First-principles data

compound	space group	system	theory	remark	result
tetragonal Mg$_2$YPd$_2$	I4/mmm, #139	-	SevenNet-0 (machine-learned potential)	-	min. optical phonon freq. at Γ (imag. as negative) 73.30 1/cm
orthorhombic Cd$_2$Zn$_3$S$_3$Se$_2$	Imm2, #44	+2% biaxial strain in the (010) plane	PBEsol	-	min. optical phonon freq. at Γ (imag. as negative) 43.75 1/cm
VRuNi2	P4/mmm	-	PBEsol	-	min. optical phonon freq. at Γ (imag. as negative) 152.7 1/cm
tetragonal YCuOSe	P4/nmm, #129	at 2.5 GPa	N12	-	min. optical phonon freq. at Γ (imag. as negative) 73.72 1/cm; ⟨ε$_∞$⟩ 7.901; polarization-averaged long-wavelength refractive index 2.811
monoclinic MgZn$_2$CdTe$_4$	Pm, #6	-	PET-MAD-S 1.6 (machine-learned potential)	-	min. optical phonon freq. at Γ (imag. as negative) 39.00 1/cm
orthorhombic Ti$_2$Co$_3$Al	Cmmm, #65	-	EAM (force field)	-	min. optical phonon freq. at Γ (imag. as negative) -70.90 1/cm
orthorhombic CoNiAgIr	Pmm2, #25	-	r²SCAN	doubtful	min. optical phonon freq. at Γ (imag. as negative) 82.03 1/cm
orthorhombic Ba$_2$SnF$_6$	Immm, #71	-	r²SCAN	-	min. optical phonon freq. at Γ (imag. as negative) -142.1 1/cm; ⟨ε$_∞$⟩ 2.664; polarization-averaged long-wavelength refractive index 1.632